DFT results

Calculations on LaAuO (P4/nmm) with r2SCAN yield a K/G of 5.18, a longitudinal sound velocity vL of 3.26 km/s, a transverse speed of sound of 1.28 km/s, an average sound speed v_avg of 1.45 km/s, a θD of 157 K and a minimum lattice thermal conductivity κ_min of 0.43 W/m-K.

With r2SCAN, we obtain for Nb₅CrRu₄ (P4/mmm) a ratio of absorption cross-section to particle volume for a small sphere suspended in water at wavelengths of 400 to 700 nm of 8.3 μm²/μm³ and a ratio of absorption cross-section to particle volume for a small sphere suspended in water at wavelengths of 700 to 1350 nm of 3.5 μm²/μm³.

Calculations on TiCoSi (P21/m) with r2SCAN yield a shortest Co–Si bond length of 2.25 Å and a shortest Ti–Si bond length of 2.56 Å.

Calculations on C₁₃H₁₃NO₂ (P2₁) with r2SCAN+rVV10 yield a shear modulus of 4.9 GPa, a Young's modulus (Y) of 13.0 GPa, a lateral contraction ratio ν of 0.33, a density ρ of 1.36 g/cm3, a bulk modulus B of 12.0 GPa and an A^U of 1.2.

With r2SCAN, we obtain for α-Zr₂O(PO₄)₂ an electron effective mass of 2.00 mₑ.

With r2SCAN, we obtain for NaV₃O₆(SO₄)₂ (R32) an in-plane (ab) hole effective mass of 2.8 mₑ.

Calculations on Rb₂PaI₆ (Fm3̄m) with r2SCAN+rVV10 yield an electron DOS effective mass of 11 mₑ, an effective DOS Nc (T = 300 K) of 8.5e+20 cm⁻³, an energy difference from the first conduction band to the next with the same spin of 0.00 eV, a hole density-of-states effective mass of 20 mₑ, a Nv at 300 K of 2.2e+21 cm⁻³ and a separation of the two highest valence bands in the VBM spin channel of 1.42 eV.

Calculations on Co₅SbO₈ (C2/c) with r2SCAN+U yield a compression modulus of 165 GPa.